Calculated properties

With LAK on r2SCAN geometries, we obtain for an O atom (bonded to 2 Ga and 1 Zn at 1.81 to 1.93 Å) in amorphous Ga-Zn-O with Ga:Zn = 5:1 (defect-free, melt-quenched sample 8) (remark: such values missed their lab check; a learned potential made the glass) a C_Q(¹⁷O) of 5.24 MHz.

With LAK on r2SCAN geometries, we obtain for an In atom (bonded to 6 O at 2.10 to 2.37 Å) in amorphous 10:1:1 indium-gallium-zinc oxide (defect-free, melt-quenched sample 6) (remark: such values missed their lab check, which had only other elements; a learned potential made the glass) a ¹¹⁵In nuclear quadrupole coupling constant (C_Q) of -183 MHz.

With finite-field PBEsol, we obtain for those unreacted N-H bonds that were held in place (21 per cell) around the step N-H* + HfCp(NMe2)3 → N-Hf(C5H5)(NMe2)2* + HNMe2 on β-Si3N4(0001) surface terminated with 6.0 NH2 and 6.0 NH per nm² (cell area 1.5 nm²) (remark: not checked against measurements; the product may have lower forms; each bond is taken as a local mode) a total IR absorption intensity of these bonds' stretches in the step's product state (E-field along the surface normal) of 184 km/mol.

Calculations on the gas-phase oxidative addition NbCp(CO)3 + HI → NbHCpI(CO)3 with PW6B95-D3(BJ)//ωB97X-D3(BJ) (remark: the same calculation in ωB97M-V missed its lab check on transition metals' reaction enthalpies) yield an enthalpy of reaction at 298 K of -190.7 kJ/mol.

Calculations on the adsorbed product of the step O-H* + ZrCp(NMe2)3 → O-Zr(C5H5)(NMe2)2* + HNMe2 on OH-terminated m-HfO2(001) (7.6 bridging OH nm⁻²) (adsorbed at an areal density of 0.95/nm²) with r2SCAN on r2SCAN+rVV10 geometries (remark: the product may have lower forms) yield a ΔE_vac (adsorbate-covered minus adsorbate-free surface) of -0.72 eV.

With HSE06-D3(BJ)//r2SCAN+rVV10, we obtain for the etch step (*O)2SiF2 + H(g) → (*O)SiF2• + *OH (H• breaking the Si-O back bond, from the O side) on SiO2 (amorphous, F coverage 4.1 nm⁻²) (initial bond lengths of one Si at the site: Si–F 1.56, 1.58 Å and Si–O 1.60, 1.61 Å, 1.61 Å bond cleaved, 1.45 nm² cell) (remark: one edge is a state of the slab's back; one patch of a glass that a learned potential made; one site of one small amorphous model; the surface is metastable, as it has a lower form) a calculated electronic band gap of the thin slab prior to the step, with surface states included of 7.63 eV, a highest occupied level of the slab relative to the vacuum level before reaction of -9.82 eV and a position of the slab's lowest empty level prior to reaction, with the vacuum level set to zero of -2.19 eV.

Calculations on a Ga atom (with a share of the trapped electrons; neighbours O at 1.85, 1.86 and 1.94 Å; nearest metal In at 2.70 Å; 1.84 Å from the defect) at an O vacancy holding one H (charge -1; as H on metal; the missing O was bonded to 2 In, 1 Ga and 1 Zn; nearest metals In at 1.7 Å, Ga at 1.8 Å, Zn at 2.3 Å, In at 2.5 Å and Zn at 3.8 Å) in amorphous In-Ga-Zn oxide (In:Ga:Zn = 4:1:1) with r2SCAN ΔSCF (remark: not checked against measurements; a learned potential made the glass; metals trap two of the electrons, and in HSE06 such forms are almost never as stable as charge +1; without the cell's charged background, about 0.2 eV higher per unit of positive charge) yield a XPS chemical shift ΔEb of the Ga 2p level relative to its mean in the defect-free film of -0.28 eV.

Calculations on a surface W atom (bonded to H and 10 W, and to C of the adsorbate; level with the adsorbate-free surface's top heavy atom; one of 2 alike) beside the adsorbed product of the step Et* → CH2=CH2* + H* (earlier: Et is adsorbed alone) on bare W(110) surface (adsorbed at an areal density of 0.88/nm²) with r2SCAN ΔSCF on r2SCAN+rVV10 geometries (remark: its lab check passed, but had no case like this; the product may have lower forms) yield a W 4f7/2 core-level binding energy (CLBE, Fermi-level reference, aligned to one measured peak) of 31.21 eV, a W 4f7/2 relative binding energy (substrate line set to zero) of -0.18 eV, an initial-state W 4f7/2 chemical shift referenced to the substrate signal of -0.02 eV and a final-state term of ΔEB(W 4f7/2) relative to the substrate peak of -0.16 eV.